{"compound": "CsRb2Se4Ta", "space_group": "I-42m, tetragonal", "system": "on the lattice of CsRb2TaPo4", "method": "optB88-vdW", "calculated bandgap energy [eV]": 2.0}
{"compound": "Ba2O6SrW", "space_group": "R-3, rhombohedral", "method": "hybrid DFT (HSE06)", "calculated bandgap energy [eV]": 4.4}